Computed values

PET-OMat-S (machine-learned potential) predicts that Au6Cu5In [#10] has a bulk elastic modulus of 126 GPa.

MACE-MPA-0+D3(BJ) (machine-learned potential) gives GaSBr [Pmn21] a bulk elastic modulus of 17 GPa.

rVV10 predicts that Hf2TaS4Se2 [P-3m1] has a bulk elastic modulus of 40 GPa.

SevenNet-0 (machine-learned potential) gives La10ZnAgPb6 [#162] a bulk elastic modulus of 43 GPa.

MACE-MPA-0 (machine-learned potential) gives Co6BPb2 [#225] a bulk elastic modulus of 157 GPa.

HSE06 predicts that Sc5Sb3S [#193] has a bulk elastic modulus of 88 GPa.

SevenNet-l3i5+D3(BJ) (machine-learned potential) predicts that NbVO5 [#129] has a bulk elastic modulus of 89 GPa.

HSE06 predicts that Hf2Cr3Ir [#194] has a bulk elastic modulus of 221 GPa.

PET-MAD-S 1.6 (machine-learned potential) gives Ta2NbSiC4 [#156] a bulk elastic modulus of 211 GPa.

PET-OMat-S (machine-learned potential) gives Ga3AlP2SbAs [P1] a bulk elastic modulus of 62 GPa.

PET-MAD-S 1.6 (machine-learned potential) predicts that ZnCd5Se3Te2S [#6] has a bulk elastic modulus of 46 GPa.

MACE-MPA-0 (machine-learned potential) gives SrMg2In6 [Immm] a bulk elastic modulus of 33 GPa.

PBEsol predicts that Nb3VMo2Si2 [#25] has a bulk elastic modulus of 222 GPa.

PET-OMat-S (machine-learned potential) predicts that Ni3PtAg2Cu2Al8 [#42] has a bulk elastic modulus of 116 GPa.

PET-OMat-S (machine-learned potential) predicts that SrIrPdGa2 [#129] has a bulk elastic modulus of 93 GPa.

MEAM (force field) gives CoPt3 [#139] a bulk elastic modulus of 256 GPa.

PBEsol gives Fe5O8 [#12] a bulk elastic modulus of 196 GPa.

PBEsol predicts that ordered CoSi0.5Ge1.5 [#224] has a bulk elastic modulus of 151 GPa.

r2SCAN predicts that YAgPb2S4 [#10] has a bulk elastic modulus of 66 GPa.

r2SCAN predicts that MgGa2S2Te2 [#1] has a bulk elastic modulus of 36 GPa.

PBEsol predicts that AgPtCu10 [#139] has a bulk elastic modulus of 171 GPa.

PBEsol gives Cd2HgSSe2 [#156] a bulk elastic modulus of 54 GPa.

PET-OMat-S (machine-learned potential) gives FeCo3B4 [Cm] a bulk elastic modulus of 289 GPa.

PET-OMat-S (machine-learned potential) predicts that Al2Mo4W [R3m] has a bulk elastic modulus of 193 GPa.

PET-OMat-S (machine-learned potential) gives LaNiCu2 [#160] a bulk elastic modulus of 79 GPa.

r²SCAN+D3(BJ) gives Si3GeS8 [P1] a bulk elastic modulus of 18 GPa.

HSE06 gives ZrV3Mo2N6 [#156] a bulk elastic modulus of 348 GPa.

PBEsol predicts that YZr4N4 [#87] has a bulk elastic modulus of 203 GPa.

r2SCAN predicts that HfMn4P2 [#136] has a bulk elastic modulus of 260 GPa.

PBEsol gives GaAl4As3Sb2 [I-4m2] a bulk elastic modulus of 63 GPa.

r2SCAN predicts that Rh4NiPt3Ge4 [#215] has a bulk elastic modulus of 198 GPa.

PET-OMat-S (machine-learned potential) predicts that SnBiSe3 [#11] has a bulk elastic modulus of 25 GPa.